First-principles data

HSE06 gives a-Si37.5O37.5N25 (remark: a learned potential made the glass) a computed Eg including tail states of 4.67 eV.
r2SCAN+rVV10 predicts that amorphous Hf76Al24 oxynitride with 16% N (remark: a learned potential made the glass) has a material density of 8.522 g/cm³, a tensile modulus of 153 GPa, an average cation coordination of 5.90, a mean bond length ⟨d⟩ of 2.065 angstrom and a formation energy of -3.26 eV per atom.
r2SCAN+rVV10 predicts that a-Nb22.1La9O68.8 (remark: a learned potential made the glass) has a material density of 5.186 g/cm³, a tensile modulus of 77.3 GPa, an average cation coordination of 6.33, a mean bond length ⟨d⟩ of 2.166 angstrom and a formation energy of -3.15 eV per atom.
a learned potential gives a-Si25.9La6.9Ti1.7O65.5 a mass density ρm of 3.067 g/cm³, an atomic number density of 65.62 atoms/nm³ and a mean coordination of the cations of 4.564.
r²SCAN gives iron-cobalt-boron metallic glass (45 at.% Fe, 44 at.% Co and 11 at.% B) (remark: a learned potential made the glass) a material density of 8.010 g/cm³, a mean coordination number of 12.5, a mean bond length ⟨d⟩ of 2.494 angstrom and a formation energy of 0.0374 eV per atom.
r2SCAN+rVV10 predicts that a-La16.7Hf9.9Al8.4Y3O62 (remark: a learned potential made the glass) has a material density of 6.429 g/cm³, a tensile modulus of 104 GPa, an average cation coordination of 6.03, a mean bond length ⟨d⟩ of 2.261 angstrom and a formation energy of -3.65 eV per atom.
r2SCAN+rVV10 predicts that amorphous germanium-tellurium-selenium (33 at.% Ge, 8 at.% Te and 59 at.% Se) (remark: a learned potential made the glass) has a material density of 4.317 g/cm³, a tensile modulus of 15.9 GPa, a mean coordination number of 2.65, a mean bond length ⟨d⟩ of 2.414 angstrom and a formation energy of -0.164 eV per atom.
r2SCAN+rVV10 predicts that a-Al16.1La13.8Hf4.2Ti4.2O61.7 (remark: a learned potential made the glass) has a material density of 5.229 g/cm³, a tensile modulus of 101 GPa, an average cation coordination of 5.60, a mean bond length ⟨d⟩ of 2.163 angstrom and a formation energy of -3.51 eV per atom.
r2SCAN with HSE06's shift gives amorphous Ge46As16Se38 (remark: a learned potential made the glass; this method failed a lab check: Tauc gap, between like materials) a computed optical band gap (Tauc) of 0.684 eV.
r2SCAN with HSE06's shift gives a-Sn12.2Zn11.1Zr8.5Hf5.2O63 (remark: a learned potential made the glass) a refractive index (633 nm) of 2.070.
r²SCAN predicts that amorphous Si39Sr39Mg22 oxide (remark: a learned potential made the glass) has a formation energy of -3.103 eV per atom.
r2SCAN with HSE06's shift predicts that amorphous Ga44Si30Zn26 oxide (remark: a learned potential made the glass) has a refractive index (633 nm) of 1.719.
r2SCAN with HSE06's shift predicts that amorphous As14Ge14Se58Te14 (remark: a learned potential made the glass) has a refractive index (1550 nm) of 2.775.
r2SCAN+rVV10 predicts that a-Al17.1Mg13.9Ti6.5Hf3.3O59.2 (remark: a learned potential made the glass) has a material density of 3.926 g/cm³, a tensile modulus of 130 GPa, an average cation coordination of 5.01, a mean bond length ⟨d⟩ of 1.937 angstrom and a formation energy of -3.21 eV per atom.
r²SCAN gives a-Al22.3Si11.3Y4.2O62.3 (remark: a learned potential made the glass) a static dielectric constant of 7.71.
r²SCAN gives a-Si17.7Al12.8Ti5O64.5 (remark: a learned potential made the glass) a static dielectric constant of 6.44.